Computed values

Formula; Symmetry; Case; Functional; Remark; Result; experimental value
BaZrN2; P4/nmm; -; DFT (PBEsol); -; volume 17.8 Å³/atom; -
CdGaPSe; R3m; -; PET-OMAD-S (machine-learned potential); -; highest zone-centre vibration of the computed cell 336.0 cm⁻¹; -
ScBiSb2Se2Te4; Pm; (010) in-plane biaxial strain of +1%; r²SCAN+D3(BJ); -; "longest distance from Bi to its first shell of neighbours 3.256 Å; strain normal to the (010) plane -0.395 %"; -
MnAl; Pm-3m; (111) in-plane biaxial strain of +2%; TPSS; -; "density of states within about 0.2 eV of the Fermi level 0.652 states/eV per atom; mean Fermi velocity 4.545 10⁵ m/s; spin polarisation near the Fermi level -46.07 %; largest spin moment on one atom 3.196 μB"; unstrained MnAl (τ, P4/mmm): ordered moment 1.94 μB (for Mn)
Zr6Ta3IrRh2; Cmmm; -; DFT (PBEsol); -; "density of states within about 0.4 eV of the Fermi level 0.892 states/eV per atom; highest zone-centre vibration of the computed cell 214.8 cm⁻¹; energy of mixing from Zr2TaRh and Zr2TaIr in the P4/mmm structure -4.229 meV/atom"; -
SrAgGe3; I4mm; -; SevenNet-0 (machine-learned potential); without LO-TO splitting; top optical phonon 194 cm-1; -
FeNiZn2; P4/mmm; -; vdW-DF; -; volume 13.0 Å³/atom; -
GaAl2N3; P4/nmm; (110) in-plane biaxial strain of +2.4%; DFT (r2SCAN); doubtful: two programs disagree under PBEsol; lattice thermal conductivity along the c axis at 300 K 8.884 W/(m K); -
Cd2ZnS2Te; I-4m2; -; DFT (PBEsol); without LO-TO splitting; top optical phonon 278 cm-1; -
BaCu2O2; I41/amd; +4.5% [100]/[001] shear strain; DFT (r2SCAN); -; lowest optical phonon at the zone centre (negative if imaginary) 49.73 cm⁻¹; -
Pt5Zn; Cmmm; -; MACE-MPA-0 (machine-learned potential); -; volume 15.3 Å³/atom; -
Mn2Ge; P63/mmc; (0001) in-plane biaxial strain of -1%; r²SCAN+SOC; -; net moment 2.12 μB/atom; -
Ti2Bi; I4/mmm; (100) in-plane biaxial strain of +3%; DFT (PBEsol); -; "density of states within about 0.2 eV of the Fermi level 1.200 states/eV per atom; energy relative to the unstrained cell 9.536 meV/atom; mean in-plane stress, positive in tension 2.611 GPa"; -
AcAgOSe; P4/nmm; (110) in-plane biaxial strain of +1%; DFT (r2SCAN); -; "lowest optical phonon at the zone centre (negative if imaginary) 38.03 cm⁻¹; mean electronic relative permittivity 6.317; long-wavelength refractive index (mean over directions) 2.514"; -
Pt3In2Cu; P-3m1; -; HISS; -; calculated band gap 0.00 eV; -
YP5; P21/m; +0.8% uniaxial strain along [010]; MACE-MPA-0 (machine-learned potential); -; "energy relative to the unstrained cell 0.426 meV/atom; uniaxial stress, positive in tension 0.818 GPa"; -
NaHTe; P21/m; -; DFT (PBEsol); -; "lattice constant a 4.408 Å; lattice constant b 4.878 Å; lattice constant c 6.606 Å; density 3.640 g/cm³; mean distance to the nearest neighbour 2.038 Å; β of the conventional cell 103.1 °"; -
Ni4LiSb; C2/m; -; DFT (r2SCAN); -; lowest optical phonon at the zone centre (negative if imaginary) 136.4 cm⁻¹; -
V3C2N; Immm; (001) in-plane biaxial strain of +1.5%; DFT (PBEsol); -; "density of states within about 0.2 eV of the Fermi level 0.629 states/eV per atom; energy relative to the unstrained cell 7.922 meV/atom; mean in-plane stress, positive in tension 9.687 GPa"; -
ZnV2Ga4; I4/mmm; cell parameters taken from MgV2Ga4; hybrid DFT (HSE06); -; calculated band gap 0.00 eV; -
kesterite Ag2ZnSiS4; -; -; hybrid DFT (HSE06); -; volume 21.1 Å³/atom; -
VMoSe3Te; P3m1; -; r²SCAN+rVV10+SOC; -; "largest spin moment on one atom 1.193 μB; largest orbital moment on one atom, in size 0.009 μB"; -
vacancy-ordered double perovskite Cs2TeBr6; Fm-3m; -; DFT (PBEsol); -; lowest optical phonon at the zone centre (negative if imaginary) 28.59 cm⁻¹; -
La3O2S; P-3m1; on the lattice of La3N2S; hybrid DFT (HSE06); -; density of states within about 0.2 eV of the Fermi level 0.358 states/eV per atom; -